DFT results

r2SCAN run on Be15AuGe16P32 (P-4, no. 81) finished: formation energy from the elements = -0.31 eV per atom
HSE06 run on BaZn2O3 (Immm) finished: calculated direct band gap = 3.68 eV, calculated band-gap energy (incl. SOC) = 3.14 eV, ρ = 6.57 g/cc, energy above the convex hull of competing phases = 44 meV per atom
r2SCANh run on yttrium mercury zinc oxide (YHg8Zn7O16) (C2/m, no. 12) finished: calculated energy band gap = 0.00 eV
r2SCAN+rVV10 run on Cs-Au-Bi compound CsAu2Bi2 (C2/m, no. 12), neutral Bi vacancy (V_Bi), Bi-rich limit finished: energy of formation = 0.87 eV
r2SCAN+U run on iron chromium molybdenum fluoride (FeCr8Mo7F48) (R-3, no. 148) finished: magnetization M = 0.03 μB per atom
r2SCAN+rVV10 run on Sc4PS2(0 1 1) (Cmcm, no. 63) finished: electron work function = 3.26 eV
r2SCAN run on lanthanum nickel silicide (LaNi5Si2) (Immm, no. 71) finished: volume per atom = 13.9 Å³ per atom
HSE06 run on AuO (C2/m) finished: calculated direct band gap = 1.41 eV
r2SCAN run on chalcopyrite CaGeN2 finished: ρ = 4.44 g/cc, energy above the convex hull of competing phases = 6 meV per atom, atomization energy per atom = 4.67 eV per atom
r2SCAN run on magnesium zinc sulfide (MgZnS2) (I-42d, no. 122) finished: magnetization M = 0.00 μB per atom
r2SCAN run on weberite-type TaLa3O7, interstitial Al atom (Al_i) finished: insertion voltage V_ins (one Al atom added) = -0.81 V, volume change on inserting one Al atom = 22.3 Å3, net cell magnetic moment change ΔM for one added Al atom = 1 Bohr magnetons
r2SCAN run on Pt-Cu compound Pt4Cu7 (P-1, no. 2) finished: volume per atom = 13.1 Å³ per atom